Computed values

Within PBE, ordered Sn0.125Si0.875 (R3m) (ε_biax = +2% in the (0001) plane, all other strains zero) is found to have an average distance from each atom to its closest neighbor of 2.408 Å, a min. Si–1NN distance of 2.367 Å and a longest Si–X distance (X = first-shell neighbor) of 2.637 Å. Ag6AlBi (Pmm2) (cell parameters taken from Ag6InBi) was studied in PBE, where its average distance from each atom to its closest neighbor equals 2.920 Å and its mean bond length between the Al site and its 12 nearest neighbours equals 3.001 Å. Within PBEsol, an isolated sheet of AlSb (uniaxial ΔL/L0 = -1.5% along the in-plane direction orthogonal to a shortest lattice vector) is found to have an average distance from each atom to its closest neighbor of 2.787 Å, an out-of-plane distance between the outermost atoms of 5.921 Å, a min. Al–1NN distance of 2.761 Å, a longest Al–X distance (X = first-shell neighbor) of 2.813 Å and an in-plane strain perpendicular to the loading direction of 1.935 %. Nb3TiO8 (Cmmm) (ε = -4.5% along [010], all other strain components zero) was studied in PBE, where its average distance from each atom to its closest neighbor equals 1.972 Å, its min. Ti–1NN distance equals 1.884 Å and its longest Ti–X distance (X = first-shell neighbor) equals 2.038 Å. ordered NiGe0.5Si0.5 (Pmn21) (ε = +2% along [100], all other strain components zero) was studied in PBE, where its average distance from each atom to its closest neighbor equals 2.332 Å, its min. Ge–1NN distance equals 2.376 Å and its longest Ge–X distance (X = first-shell neighbor) equals 2.810 Å. Within PBEsol, PdSe (P42/m) (ε = +2% along [100], all other strain components zero) is found to have an average distance from each atom to its closest neighbor of 2.446 Å, a min. Pd–1NN distance of 2.439 Å and a longest Pd–X distance (X = first-shell neighbor) of 2.475 Å. Sn3SSe2 (Cmmm) (under +2.4% shear between [100] and [001]) was studied in PBEsol, where its average distance from each atom to its closest neighbor equals 2.919 Å, its min. Se–1NN distance equals 2.938 Å and its longest Se–X distance (X = first-shell neighbor) equals 3.023 Å. MnCoNi6 (C2/m) (ε_biax = +1% in the (001) plane, all other strains zero) was studied in PBE, where its average distance from each atom to its closest neighbor equals 2.488 Å, its min. Co–1NN distance equals 2.487 Å and its longest Co–X distance (X = first-shell neighbor) equals 2.528 Å. Within PBEsol, a sheet of InSbTe3 (+1.5% biaxial strain in its plane) is found to have an average distance from each atom to its closest neighbor of 2.972 Å, an out-of-plane distance between the outermost atoms of 6.950 Å, a min. In–1NN distance of 2.875 Å and a longest In–X distance (X = first-shell neighbor) of 3.140 Å. Mo3CrN4 (P-6m2) (ε_biax = +1.6% in the (0001) plane, all other strains zero) was studied in PBEsol, where its average distance from each atom to its closest neighbor equals 2.116 Å, its min. N–1NN distance equals 2.061 Å and its longest N–X distance (X = first-shell neighbor) equals 2.213 Å. An isolated sheet of GeSb2Se2Te2 (+1.5% uniaxial strain along the shortest lattice vector, other dimensions fixed) was studied in rVV10, where its average distance from each atom to its closest neighbor equals 2.904 Å, its out-of-plane distance between the outermost atoms equals 10.95 Å, its min. Se–1NN distance equals 2.691 Å and its longest Se–X distance (X = first-shell neighbor) equals 2.876 Å. LiMnAsO4 (I-4) (ε = +1.6% along [001], all other strain components zero) was studied in PBE, where its average distance from each atom to its closest neighbor equals 1.824 Å, its min. O–1NN distance equals 1.729 Å and its longest O–X distance (X = first-shell neighbor) equals 1.729 Å.